Computed values

intermetallic Zr6AgGa2 (P-62m), fixed Zr6CoGa2 cell | r²SCAN+rVV10 | density of states within about 0.2 eV of the Fermi level: 0.907 states/eV per atom